Within LDA, monoclinic Ag2CoSn (Pm) (remark: doubtful: it includes the strain energy of another functional's geometry) is found to have a formation energy of 0.17 eV/atom.

Within r²SCAN, D022 NbGa3 is found to have a density of states within about 0.4 eV of the Fermi level of 0.166 states/eV per atom.

monoclinic Sn2S2SeTe (Pm) was studied in SevenNet-l3i5 (machine-learned potential) (remark: doubtful: it relaxed to a cell whose proportions differ from the given one's by over 8%), where its formation energy equals -0.29 eV/atom.

Within PBEsol, TaNbCS (Imm2) is found to have a density of states within about 0.4 eV of the Fermi level of 0.204 states/eV per atom.